Simulation summary

Formula; Space group; Case; Functional; Remark; Result
TS3 (Si–N bond cleavage, Si nitride model cluster Si(NH₂)₂(OH)-NHSiH₃, aqueous HF₂⁻ etchant); -; "6 further explicit waters, etchant at 1 mol/L, associative path; at this point: Si-N breaks"; ωB97M-V/SMD//B3LYP-D4; -; "Si-N Wiberg bond order (bond to the leaving group) 0.18; intrinsic atomic orbital charge on the central Si 1.82 e; intrinsic atomic orbital charge on the leaving N -0.97 e"
tetragonal W₂N; I4₁/amd; freestanding NW (wire axis ∥ [100], D = 0.93 nm), periodic W₁₆N₈ cell of 24 atoms, current parallel to the wire, at 300 K; PBEsol on rescaled r2SCAN geometries; not checked against measurements; "ballistic conductance (Fermi level shifted by -0.2 eV) 4.89 G₀; ballistic conductance (Fermi level shifted by -0.1 eV) 4.08 G₀; ballistic conductance (Fermi level shifted by +0.1 eV) 5.06 G₀; ballistic conductance (Fermi level shifted by +0.2 eV) 5.26 G₀"
the gas-phase protolysis W(NH2)Br4 + NH3 → W(NH2)2Br3 + HBr; -; -; ωB97M-V//ωB97X-D3(BJ); "this method missed its lab check on transition metals' reaction enthalpies; strong spin-orbit coupling is left out"; "reaction enthalpy at 298 K 9.1 kJ/mol; Gibbs energy of reaction at 100 °C and 1 bar 11.9 kJ/mol; Gibbs energy of reaction at 200 °C and 1 bar 12.0 kJ/mol; Gibbs energy of reaction at 300 °C and 1 bar 12.0 kJ/mol; Gibbs energy of reaction at 400 °C and 1 bar 11.7 kJ/mol"
amorphous In-Ga-Zn-O (In:Ga:Zn = 1:2:1); -; "Zn atom (bonded to 4 O; 2.92 Å from the defect) at an O vacancy holding one H (charge -1; as H on metal; the missing O was bonded to 1 In, 1 Ga and 1 Zn; nearest metals Ga at 1.6 Å, Zn at 1.7 Å, In at 2.5 Å, Zn at 3.2 Å and Ga at 3.2 Å)"; r2SCAN meta-GGA; "such values missed their lab check; a learned potential made the glass; metals trap two of the electrons, and in HSE06 such forms are almost never as stable as charge +1"; "quadrupole coupling C_Q of ⁶⁷Zn -22.5 MHz; field-gradient asymmetry η 0.66"
the aqueous cleavage of the Si-H bond of SiH(SiH3)F-H (a cluster model of silicon) by F⁻; -; 3 further explicit waters, etchant at 1 mol/L, associative path; DLPNO-CCSD(T)/CBS//B3LYP-D4 plus ωB97M-V/SMD solvation; "this method missed its lab check; the change with temperature is unreliable"; log10 of the Eyring rate per bond in s⁻¹ (80 °C, 1 mol/L of etchant) -3.2
zinc blende BeO; -; variable-cell relaxation to zero stress; HSE06 on r2SCAN+rVV10 geometries; not checked against measurements; "highest filled level relative to the wurtzite phase's (aligned at the anions) -0.04 eV; lowest empty level relative to the wurtzite phase's (aligned at the anions) -0.98 eV"
tetragonal Al₂Cu; I4/mcm; Sc substituting for Cu, element-rich limits at μ_i = μ_i(pure element) or where a vacancy formation energy reaches zero, other compounds neglected; RPBE on r2SCAN geometries; not checked against measurements; "solution energy (Cu-rich, Sc from bulk Sc) 1.33 eV; solution energy (Al-rich, Sc from bulk Sc) 0.88 eV"
CH₃C(CH₃)NCH* → CH₃C(CH₃)N* + CH* on Al-terminated NiAl(100); -; -; optB88-vdW//rev-vdW-DF2; not checked against measurements; reaction energy (each species adsorbed separately) -1.06 eV
amorphous SiO₂ surface bearing 1.4 free OH groups per square nanometer; -; etch step (*O)3Si(OH) + HF(g) + NH3(g) → (*O)2SiF(OH) + *OH + NH3(g) (HF breaking the Si-O back bond, with NH3 as the proton's relay), initial d(Si-O) = 1.62, 1.64, 1.64, 1.66 Å at the reacting Si, 1.66 Å bond broken, cell area 1.45 nm²; HSE06-D3(BJ)//r2SCAN+rVV10; "one patch of a glass that a learned potential made; one site of one small amorphous model; the surface is metastable, as it has a lower form"; "computed gap of the thin slab with its surface states (before the step) 6.89 eV; highest occupied level of the slab (before the step, relative to vacuum) -8.95 eV; lowest unoccupied level of the slab (before the step, relative to vacuum) -2.05 eV; computed gap of the thin slab with its surface states (after the step, with any gaseous product gone) 7.11 eV; highest occupied level of the slab (after the step, with any gaseous product gone, relative to vacuum) -8.58 eV; lowest unoccupied level of the slab (after the step, with any gaseous product gone, relative to vacuum) -1.48 eV"
an N vacancy with added 2 H near the interface of Al2O3 on Al0.25Ga0.75N(0001); -; 1.5 Å into the Al0.25Ga0.75N from interface 1, the Ga face, (0001), of Al0.25Ga0.75N against Al2O3; HSE06 hybrid DFT; "one site in one model; the defect moves or rebonds away from this site; includes a wider rearrangement of the stack; a lower state of another sort isn't counted; an unsure charge correction; its depth differs with its charge; not checked against measurements"; binding energy (positive if bound) relative to 2 separate atoms of interstitial H 5.0 Å into the Al0.25Ga0.75N (Fermi level at mid-gap of Al0.25Ga0.75N) 1.51 eV
bilayer of GaSe-type GaInS2 (S-Ga-In-S from the bottom) on SnSe2 with its upper layer shifted 1/6 of the cell's long diagonal from AbC CaaC stacking; -; sites lettered bottom to top, anions in capitals, strained to a common lattice, AbC AbbA at 1/3; r2SCAN+rVV10; not checked against measurements; "energy relative to AbC AbbA stacking 47.77 meV per unit cell; interlayer spacing between the facing atomic planes 3.543 Å; electrostatic potential step (vacuum above minus below) -306.8 mV"
the aqueous oxidation of the Si-Ge bond of Si(OH)3-GeH3 (a cluster model of SiGe) by H2O2 with HF; -; 3 further explicit waters, etchant at 1 mol/L, its parts already together, an alternative to the lowest path found, multistep oxidation; ωB97M-V/SMD//B3LYP-D4; "this method missed its lab check; probably too high, as this functional overestimates saddles with a long O-O bond; ωB97M-V's barriers for Ge and SiGe are far above those from measured etch rates"; Gibbs energy barrier at 25 °C (largest rise from the reactants or any minimum reached first) 110.3 kJ/mol